compound	symmetry	functional	theoretical bandgap [eV]
BiAlS3	Ama2	HSE06	2.65
tetragonal osmium beryllium silicide OsBeSi	I4mm, No. 107	HSE06	1.17